First-principles data

trigonal Zn3Be3Se5Te (#156) by GGA-PBEsol => second-order elastic constant C13 35.47 GPa, second-order elastic constant C33 150.6 GPa, second-order elastic constant C44 27.73 GPa, VRH Poisson's ratio 0.281, polycrystalline longitudinal sound velocity 4.715 km s⁻¹, polycrystalline transverse sound velocity 2.600 km s⁻¹
rhombohedral lanthanum fluoride selenide (#166) by GGA-PBEsol => second-order elastic constant C13 35.33 GPa, second-order elastic constant C33 119.4 GPa, second-order elastic constant C44 8.04 GPa, VRH Poisson's ratio 0.361, polycrystalline longitudinal sound velocity 3.977 km s⁻¹, polycrystalline transverse sound velocity 1.855 km s⁻¹
tetragonal ordered Mg0.5Cd0.25Zn0.25Te (#111) by PBEsol+U => second-order elastic constant C13 34.17 GPa, second-order elastic constant C33 52.72 GPa, second-order elastic constant C44 18.95 GPa, VRH Poisson's ratio 0.342, polycrystalline longitudinal sound velocity 3.534 km s⁻¹, polycrystalline transverse sound velocity 1.732 km s⁻¹
rhombohedral InPd2La (#166) by HSE => second-order elastic constant C13 51.95 GPa, second-order elastic constant C33 96.18 GPa, second-order elastic constant C44 27.45 GPa, VRH Poisson's ratio 0.324, polycrystalline longitudinal sound velocity 3.718 km s⁻¹, polycrystalline transverse sound velocity 1.896 km s⁻¹
tetragonal AlWCo2 (#123) by r²SCAN => second-order elastic constant C13 163.7 GPa, second-order elastic constant C33 390.0 GPa, second-order elastic constant C44 187.3 GPa, VRH Poisson's ratio 0.246, polycrystalline longitudinal sound velocity 6.334 km s⁻¹, polycrystalline transverse sound velocity 3.676 km s⁻¹
W2IrRh (P4/mmm) by GGA-PBEsol => second-order elastic constant C13 225.1 GPa, second-order elastic constant C33 580.8 GPa, second-order elastic constant C44 227.3 GPa, Drude ħω_p (rms average over x, y and z) 7.007 eV, in-plane Drude plasma frequency 7.448 eV, intraband plasma frequency ωp (E ∥ c) 6.031 eV
rhombohedral ordered Ga0.4Al0.6As (#160) by GGA-PBEsol => second-order elastic constant C13 35.84 GPa, second-order elastic constant C33 141.5 GPa, second-order elastic constant C44 36.10 GPa, VRH Poisson's ratio 0.258, HV (empirical estimate) 6.185 GPa, polycrystalline longitudinal sound velocity 5.382 km s⁻¹
CsRbCa2P2 (P4mm) by GGA-PBEsol => second-order elastic constant C13 16.49 GPa, second-order elastic constant C33 39.08 GPa, second-order elastic constant C44 6.42 GPa, VRH Poisson's ratio 0.291, polycrystalline longitudinal sound velocity 3.642 km s⁻¹, polycrystalline transverse sound velocity 1.978 km s⁻¹
MgZn5S4Se2 (P3m1) by GGA-PBEsol => second-order elastic constant C13 41.70 GPa, second-order elastic constant C33 130.7 GPa, second-order elastic constant C44 22.26 GPa, VRH Poisson's ratio 0.321, polycrystalline longitudinal sound velocity 5.011 km s⁻¹, polycrystalline transverse sound velocity 2.575 km s⁻¹
rhombohedral ordered In0.2Ga0.8P0.4As0.6 (#160) by GGA-PBEsol => second-order elastic constant C13 35.38 GPa, second-order elastic constant C33 145.9 GPa, second-order elastic constant C44 36.68 GPa, VRH Poisson's ratio 0.254, HV (empirical estimate) 6.296 GPa, polycrystalline longitudinal sound velocity 5.039 km s⁻¹
tetragonal Hf2CO (#123) by HSE => second-order elastic constant C13 90.04 GPa, second-order elastic constant C33 595.4 GPa, second-order elastic constant C44 115.1 GPa, VRH Poisson's ratio 0.247, polycrystalline longitudinal sound velocity 5.825 km s⁻¹, polycrystalline transverse sound velocity 3.377 km s⁻¹
ZrIr2Pd (P4/mmm) by GGA-PBEsol => second-order elastic constant C13 201.2 GPa, second-order elastic constant C33 381.8 GPa, second-order elastic constant C44 174.8 GPa, Drude ħω_p (rms average over x, y and z) 5.616 eV, in-plane Drude plasma frequency 5.892 eV, intraband plasma frequency ωp (E ∥ c) 5.017 eV
tetragonal NbV2ZrN4 (#123) by GGA-PBEsol (remark: not the ground state) => second-order elastic constant C13 108.7 GPa, second-order elastic constant C33 607.2 GPa, second-order elastic constant C44 107.0 GPa, largest on-site spin moment 0.385 μ_B, VRH Poisson's ratio 0.267, polycrystalline longitudinal sound velocity 8.268 km s⁻¹
tetragonal PtPd2Ta (#123) by DFT-LDA => second-order elastic constant C13 226.4 GPa, second-order elastic constant C33 365.7 GPa, second-order elastic constant C44 88.46 GPa, VRH Poisson's ratio 0.368, polycrystalline longitudinal sound velocity 4.856 km s⁻¹, polycrystalline transverse sound velocity 2.221 km s⁻¹
rhombohedral InAuLi2Cl6 (#146) by GGA-PBEsol => second-order elastic constant C13 12.75 GPa, second-order elastic constant C33 32.79 GPa, second-order elastic constant C44 5.58 GPa, VRH Poisson's ratio 0.355, polycrystalline longitudinal sound velocity 2.857 km s⁻¹, polycrystalline transverse sound velocity 1.353 km s⁻¹
rhombohedral PtNa2I6 (#148) by HSE06+D3(BJ) => second-order elastic constant C13 12.39 GPa, second-order elastic constant C33 25.94 GPa, second-order elastic constant C44 11.95 GPa, VRH Poisson's ratio 0.281
LuScSe2 (P4/mmm) by GGA-PBEsol => second-order elastic constant C13 20.63 GPa, second-order elastic constant C33 234.9 GPa, second-order elastic constant C44 15.85 GPa, Drude ħω_p (rms average over x, y and z) 6.335 eV, in-plane Drude plasma frequency 6.339 eV, intraband plasma frequency ωp (E ∥ c) 6.325 eV
tetragonal Ir2NiTa (#119) by GGA-PBEsol => second-order elastic constant C13 226.5 GPa, second-order elastic constant C33 474.7 GPa, second-order elastic constant C44 158.8 GPa, VRH Poisson's ratio 0.310, polycrystalline longitudinal sound velocity 5.117 km s⁻¹, polycrystalline transverse sound velocity 2.687 km s⁻¹
CaHg2ZnS4 (P3m1) by GGA-PBEsol => second-order elastic constant C13 41.57 GPa, second-order elastic constant C33 96.84 GPa, second-order elastic constant C44 1.31 GPa, VRH Poisson's ratio 0.441
tetragonal Al2InMn (#139) by HSE => second-order elastic constant C13 32.42 GPa, second-order elastic constant C33 119.3 GPa, second-order elastic constant C44 19.73 GPa, largest on-site spin moment 4.273 μ_B, VRH Poisson's ratio 0.299, polycrystalline longitudinal sound velocity 4.508 km s⁻¹
rhombohedral BiTaLi2O6 (#146) by GGA-PBEsol => second-order elastic constant C13 77.97 GPa, second-order elastic constant C33 229.5 GPa, second-order elastic constant C44 94.76 GPa, VRH Poisson's ratio 0.218, polycrystalline longitudinal sound velocity 5.499 km s⁻¹, polycrystalline transverse sound velocity 3.302 km s⁻¹
WC-type molybdenum phosphide by r²SCAN => second-order elastic constant C13 152.3 GPa, second-order elastic constant C33 514.1 GPa, second-order elastic constant C44 174.2 GPa, VRH Poisson's ratio 0.237, polycrystalline longitudinal sound velocity 7.628 km s⁻¹, polycrystalline transverse sound velocity 4.479 km s⁻¹
tetragonal Cu2LuLaO2Se2 (#99) by GGA-PBEsol => second-order elastic constant C13 62.79 GPa, second-order elastic constant C33 106.7 GPa, second-order elastic constant C44 17.82 GPa, VRH Poisson's ratio 0.341, polycrystalline longitudinal sound velocity 4.068 km s⁻¹, polycrystalline transverse sound velocity 1.998 km s⁻¹
tetragonal ordered GaP0.25As0.5Sb0.25 (#82) by GGA-PBEsol => second-order elastic constant C13 47.87 GPa, second-order elastic constant C33 105.9 GPa, second-order elastic constant C44 52.36 GPa, VRH Poisson's ratio 0.244, HV (empirical estimate) 6.262 GPa, polycrystalline longitudinal sound velocity 4.866 km s⁻¹
rhombohedral AlGa5InP7 (#160) by GGA-PBEsol => second-order elastic constant C13 41.12 GPa, second-order elastic constant C33 167.4 GPa, second-order elastic constant C44 41.74 GPa, VRH Poisson's ratio 0.256, HV (empirical estimate) 7.186 GPa, polycrystalline longitudinal sound velocity 6.010 km s⁻¹
Cd2Zn6S5Se3 (P3m1) by GGA-PBEsol => second-order elastic constant C13 43.39 GPa, second-order elastic constant C33 128.9 GPa, second-order elastic constant C44 20.01 GPa, VRH Poisson's ratio 0.332, polycrystalline longitudinal sound velocity 4.569 km s⁻¹, polycrystalline transverse sound velocity 2.291 km s⁻¹
hexagonal PtLaTe (#187) by HSE12 => second-order elastic constant C13 60.51 GPa, second-order elastic constant C33 103.2 GPa, second-order elastic constant C44 49.37 GPa, VRH Poisson's ratio 0.294, polycrystalline longitudinal sound velocity 3.916 km s⁻¹, polycrystalline transverse sound velocity 2.113 km s⁻¹
trigonal Ni3Pt5Ir (#157) by GGA-PBEsol => second-order elastic constant C13 168.6 GPa, second-order elastic constant C33 400.0 GPa, second-order elastic constant C44 88.65 GPa, largest on-site spin moment 0.677 μ_B, VRH Poisson's ratio 0.322, polycrystalline longitudinal sound velocity 4.731 km s⁻¹
tetragonal tristrontium aluminate (#139) by GGA-PBEsol => second-order elastic constant C13 62.62 GPa, second-order elastic constant C33 236.2 GPa, second-order elastic constant C44 70.73 GPa, VRH Poisson's ratio 0.263, polycrystalline longitudinal sound velocity 6.843 km s⁻¹, polycrystalline transverse sound velocity 3.883 km s⁻¹
Mg2AgAlTe4 (I-42m) by r²SCAN => second-order elastic constant C13 35.80 GPa, second-order elastic constant C33 53.57 GPa, second-order elastic constant C44 20.83 GPa, VRH Poisson's ratio 0.338, polycrystalline longitudinal sound velocity 3.730 km s⁻¹, polycrystalline transverse sound velocity 1.847 km s⁻¹
trigonal ordered Sn0.6Ge0.4S2 (#164) by rVV10 => second-order elastic constant C13 17.37 GPa, second-order elastic constant C33 33.52 GPa, second-order elastic constant C44 9.70 GPa, VRH Poisson's ratio 0.274
BaEu4Mg (P4/mmm) by GGA-PBEsol => second-order elastic constant C13 12.99 GPa, second-order elastic constant C33 22.19 GPa, second-order elastic constant C44 17.27 GPa, largest on-site spin moment 7.303 μ_B, VRH Poisson's ratio 0.214, polycrystalline longitudinal sound velocity 2.377 km s⁻¹